{"formula": "monoclinic hafnium oxide", "sg": "P21/c", "case": "Ni atom occupying a Hf lattice site (Ni_Hf), charge +2, spin 1, about C1 symmetry, nucleus: Ni with 6 O at 1.84 to 2.01 Å, part of the defect, 1.94 Å from the atom with the most spin", "xc": "HSE06", "remark": "transition-metal guests' couplings missed their lab check; a lower, rearranged state exists; much of the isotropic part may be the PAW potential's error; the orbital term is left out, and may be large", "smallest-magnitude principal value of the ⁶¹Ni hyperfine tensor [MHz]": 7.87, "⁶¹Ni A-tensor principal value (middle by magnitude) [MHz]": 8.39, "largest-magnitude principal value of the ⁶¹Ni hyperfine tensor [MHz]": 10.2, "core spin-polarization part of the ⁶¹Ni Fermi contact interaction [MHz]": -2.09}